Calculated properties

crystal & symmetry & case & method & remark & vacuum work function [eV] \\
\hline
Sn3InSe4(110) & P4/mmm, no. 123 & 5.9 Å thick & DFT-r2SCAN & - & 4.22 \\
MoTi5(001) & P-1, no. 2 & 6.6 Å thick & DFT-PBEsol & - & 4.37 \\
AlNi5Pt6(100) & C2/m, no. 12 & 12.9 Å thick & DFT-r2SCAN & doubtful & 5.02 \\
Ca2NiCuSn4 & Amm2 & (010) surface, 8.7 Å film & DFT-HSE06 & - & 3.74 \\
HgCd2 & I4/mmm & (001) surface, 13.0 Å film & DFT (LDA) & - & 4.23 \\
CoIr2Ru(100) & I4/mmm, no. 139 & 7.5 Å thick & vdW-DF2 & doubtful & 5.56 \\
InAg(100) & P21/m, no. 11 & 9.7 Å thick & DFT-PBEsol & - & 4.16 \\
AuAl & P4/nmm & (001) surface, 21.0 Å film & DFT-r2SCAN & - & 4.17 \\
SnAgBa(100) & P4/nmm, no. 129 & 12.2 Å thick & BEEF-vdW & - & 3.26 \\
Co2Ni3As2 & Ibam & (010) surface, 11.0 Å film & DFT-r2SCAN & - & 4.08 \\
Ga3Y(0001) & R-3m, no. 166 & 9.2 Å thick & DFT-r2SCAN & - & 3.66 \\
Al3CuTi2(10-10) & P63/mmc, no. 194 & 8.9 Å thick & DFT-HSE06 & - & 4.07 \\